DFT results

- UPbSe3 (#62): r2SCAN+rVV10 density 8.34 g/cm3, cohesive energy of the solid 4.61 eV per atom
- Ag2MgBa (#63): r2SCAN density 5.63 g/cm3, cohesive energy of the solid 2.61 eV per atom, density of states at the Fermi energy 0.418 per eV per atom
- Ba3PdO (R-3): r2SCAN+rVV10 density 5.56 g/cm3, cohesive energy of the solid 4.03 eV per atom
- ThZnN2 (#156): r2SCAN density 8.67 g/cm3, energy above the convex hull of competing phases 104 meV atom⁻¹, cohesive energy of the solid 5.27 eV per atom
- PtBaLi (#129): r2SCAN density 7.62 g/cm3, cohesive energy of the solid 3.73 eV per atom, density of states at the Fermi energy 0.485 per eV per atom
- CoZrAs (#62): r2SCAN density 8.29 g/cm3, energy above the convex hull of competing phases 35 meV atom⁻¹, cohesive energy of the solid 5.28 eV per atom, density of states at the Fermi energy 0.16 per eV per atom
- HfCoGa5 (P4/nmm): r2SCAN density 8.99 g/cm3, energy above the convex hull of competing phases 249 meV atom⁻¹, cohesive energy of the solid 3.71 eV per atom, density of states at the Fermi energy 0.35 per eV per atom
- Th27As2O51 (#119): r2SCAN density 9.76 g/cm3, energy above the convex hull of competing phases 98 meV atom⁻¹, cohesive energy of the solid 7.87 eV per atom